Computed values

## Ga7AlN5P3 in Pm, neutral missing N atom (site 2 of 5), 32-atom host supercell, chemical potentials taken from the elemental phases
r²SCAN results
formation energy: 1.9 eV

## potassium niobium oxide (KNbO3) in Amm2, substitutional Zr on the Nb site, 1-in-8 replacement
WC results
remark: doubtful
net spin moment of the cell: 0.419 μB
largest spin moment on one atom: 0.033 μB

## intermetallic Be2Ru in P6_3/mmc, neutral missing Be atom (site 2 of 2), 36-atom simulation cell
LAK results
density of states within about 0.4 eV of the Fermi level: 0.599 states/eV per atom

## lead selenide (Pb2Se5) in P1, neutral Pb interstitial, Pb-rich environment, 35 atoms per supercell
r2SCAN+rVV10+SOC results
remark: doubtful: it includes the strain energy of another functional's geometry
formation energy: -0.4 eV

## LiTi3O6 in R3, neutral Ti vacancy (site 3 of 3), 40-atom cell
PBEsol results
net spin moment of the cell: 0.000 μB
largest spin moment on one atom: 0.000 μB

## Hf8Ni4As3P in Cm
r²SCAN results
volume: 17 Å³/atom

## molybdenum vanadium telluride (MoVTe4) in P-3m1, neutral missing Te atom (site 2 of 4), 36-atom host supercell, chemical potentials taken from the elemental phases
r²SCAN results
remark: doubtful: it includes the strain energy of another functional's geometry
formation energy: 0.2 eV

## Mg4Co in I4/m, Li substituting for Mg, 1 in 20
SOGGA results
density of states within about 0.4 eV of the Fermi level: 0.644 states/eV per atom